Calculated properties

Task: estimate the r2SCAN meta-GGA result for nitrogen incorporated in place of oxygen in the amorphous InGaZnO<sub>4</sub> network (O site with Ga–O = 1.91 Å and In–O = 2.14, 2.26, 2.33 Å before defect formation, E<sub>F</sub> = E<sub>CBM</sub>, chemical potentials from ½N<sub>2</sub> and ½O<sub>2</sub>) (remark: a learned potential made the glass; not checked against measurements, and a related check on crystals missed; one site in one model).
Answer: E^f (q = -1) 4.28 eV

Task: estimate the optB88-vdW//rev-vdW-DF2 result for CH2 adsorbed on Mo(110) precovered with 7.1 CH3 per nm² (1.12 nm² cell) (remark: the same calculation in rev-vdW-DF2 missed its lab check on clean surfaces; the layer rearranges into a higher form than its reference, and a lower one may exist).
Answer: E<sub>f</sub> (vs. CH<sub>4</sub>(g), H<sub>2</sub>(g)) 0.84 eV and weakening of adsorption relative to the clean surface (positive if weaker) 0.54 eV

Q: What does optB88-vdW//rev-vdW-DF2 give for COH adsorbed on Ru/Si-terminated CsCl-type RuSi(110) (remark: the same calculation in rev-vdW-DF2 missed its lab check)?
A: The ΔE<sub>form</sub> with CH<sub>4</sub>, H<sub>2</sub>O and H<sub>2</sub> gases as the energy reference is 2.02 eV.

Task: estimate the optB88-vdW//rev-vdW-DF2 result for atomic H coadsorbed with 5.9 preadsorbed NH per nm² on Ru(0001) (slab area 1.02 × 10⁻¹⁴ cm² per cell) (remark: the same calculation in rev-vdW-DF2 missed its lab check on clean surfaces).
Answer: energy of formation from H<sub>2</sub>(g) -0.49 eV and weakening of adsorption relative to the clean surface (positive if weaker) 0.07 eV